First-principles data

## 2H-moly disulfide, pair made of Mo-site Ta and S-site O, 2H polytype, at the measured lattice, charge -1, atom: Ta with 1 O at 2.06 Å and 5 S at 2.44 to 2.45 Å, part of the defect
PBEsol ΔSCF on r2SCAN geometries results
remark: such values missed their lab check, which had only other elements; the frozen core may make Ta's shifts 10 to 20% too large
Ta 4f XPS chemical shift vs. Ta on the Mo site (q = -1): 0.22 eV

## amorphous HfO2 between TaN(001) electrodes with 4.8 more O per nm², Ta atom (bonded to 2 O at 1.97 to 2.10 Å and 4 N at 2.00 to 2.16 Å; bonded to the added N; 0.6 Å outside the electrode's outer plane) at interstitial N (1.6 Å into the amorphous HfO2 from the electrode's outer plane) in a stack
PBEsol ΔSCF on r2SCAN geometries results
remark: atoms' shifts narrowly missed their lab check; one small model of the interface; the stack has a lower, rebuilt form; includes a wider rearrangement of the stack
Ta 4f chemical shift relative to the same atom in the absence of the defect: -0.61 eV
initial-state Ta 4f binding energy shift relative to the same atom in the defect-free structure: -0.89 eV
Ta 4f chemical shift due to final-state effects, relative to the same atom in the defect-free system: 0.28 eV